Formula & System & Method & Remark & Electronic energy of the first intermediate relative to the separated reactants (with the bond whole and no new group other than water on the metal) [kJ/mol] \\
\hline
the aqueous cleavage of the Ga-As bond of Ga(OH)2(H2O)-AsH2 (a cluster model of GaAs) by H2SO4 & 3 further explicit waters, etchant at 1 mol/L, its parts already together, a path on which the metal first binds the new group & ωB97M-V/SMD//B3LYP-D4 & this method missed its lab check; includes the metal's uptake of water; the metal may hold too few waters & -92.0 \\